First-principles data

Calculations on Na3BaLaO4 (P21/m) with r2SCAN yield an average volume per atom of 17.2 Å3/atom.